Computed values

Q: What does r2SCAN meta-GGA give for Sn₂NiY (Cmcm)?
A: The ΔEf is -0.54 eV/atom.

Task: estimate the r²SCAN+rVV10 result for PuLi₃Br₈ (C2/m).
Answer: ΔEf -1.44 eV/atom

Task: estimate the r2SCAN meta-GGA result for Fe4Au (I4/m).
Answer: ΔEf 0.04 eV/atom

Task: estimate the r2SCAN meta-GGA result for LaBeGe2 (Cmcm).
Answer: ΔEf -0.56 eV/atom

Task: estimate the r2SCAN meta-GGA result for Sn₂Au₃Pd₂ (C2/m).
Answer: ΔEf -0.22 eV/atom

Q: What does r2SCAN meta-GGA give for ZrHf₂Sc₂ (Cmcm)?
A: The ΔEf is 0.07 eV/atom.

Task: estimate the r2SCAN meta-GGA result for Ag₃BrF₃ (C2/m).
Answer: ΔEf -1.02 eV/atom

Task: estimate the r2SCAN meta-GGA result for Sn₅Ru₃Y₂ (Ibam).
Answer: ΔEf -0.44 eV/atom

Q: What does r2SCAN meta-GGA give for Zn₆VO₁₆P₃ (P1)?
A: The ΔEf is -2.13 eV/atom.

Task: estimate the r2SCAN meta-GGA result for CaCs₆F₈ (R3̄).
Answer: ΔEf -3.10 eV/atom

Task: estimate the r²SCAN+rVV10 result for IrPd₂Te₆ (P3̄1m).
Answer: ΔEf -0.35 eV/atom

Task: estimate the r2SCAN meta-GGA result for Al₁₆Fe₇Ti₆ (Fm3̄m).
Answer: ΔEf -0.33 eV/atom

Task: estimate the r²SCAN+rVV10 result for Bi₂SeI (R3̄m).
Answer: ΔEf -0.34 eV/atom

Task: estimate the r²SCAN+rVV10 result for ThCu₂NaCl₈ (P1̄).
Answer: ΔEf -1.69 eV/atom

Task: estimate the r²SCAN+rVV10 result for C₁₂H₄F₆ (C2/c).
Answer: ΔEf -0.55 eV/atom

Q: What does r2SCAN meta-GGA give for Pu₂Ba₅O₁₂ (P1̄)?
A: The ΔEf is -2.83 eV/atom.